Computed values

[r2SCAN+rVV10] C16H17ClO2Sn (Cc, no. 9), (010) face, terminated by H over H (out of HC), C2Cl (out of HC4Cl), H (out of H2C), C (out of HC2), HC, HC, HC (out of HC2), HC (out of H2C), O, H, HC2 (out of HC4Cl), H3C, C (out of HC), H and Sn: mean tensile surface stress (τ11 + τ22)/2 = 0.1 N/m